| Compound | Space group | Case | Theory | Result |
|---|---|---|---|---|
| GeCr2VSe6 | R3 | Pb substituting for Cr (site 2 of 2), 1 in 8 | PBEsol+DMFT | largest lasting moment of a d shell in the paramagnet 3.370 μB; largest instantaneous moment of a d shell 3.585 μB |
| RhCo | P4mm, tetragonal | - | PBEsol+DMFT | largest lasting moment of a d shell in the paramagnet 0.910 μB; largest instantaneous moment of a d shell 1.689 μB; mass enhancement of the quasiparticles 2.047 |
| (11-20)-oriented Ru3Rh3Co surface | R3m, rhombohedral | 4.0 Å slab | PBEsol+DMFT | largest lasting moment of a d shell in the paramagnet 1.413 μB; largest instantaneous moment of a d shell 1.855 μB; mass enhancement of the quasiparticles 2.236 |
| MoCoGa | F-43m, cubic | point defect W_Mo, 1-in-8 replacement | PBEsol+DMFT | largest lasting moment of a d shell in the paramagnet 0.057 μB; largest instantaneous moment of a d shell 1.783 μB |
| TaNb2WS8 | Imm2, orthorhombic | - | PBEsol+DMFT | largest lasting moment of a d shell in the paramagnet 0.255 μB; largest instantaneous moment of a d shell 1.684 μB; mass enhancement of the quasiparticles 1.130 |
| CuMn2S4 | Fd-3m | - | PBEsol+DMFT | largest lasting moment of a d shell in the paramagnet 2.644 μB; largest instantaneous moment of a d shell 2.985 μB |
| Ti3FeS6 | P-31c, trigonal | point defect Vac_Fe^×, 40 atoms per supercell | PBEsol+DMFT | largest lasting moment of a d shell in the paramagnet 3.024 μB; largest instantaneous moment of a d shell 3.154 μB |
| Zr3TiMoC4 | Cm | - | PBEsol+DMFT | largest lasting moment of a d shell in the paramagnet 0.161 μB; largest instantaneous moment of a d shell 1.750 μB |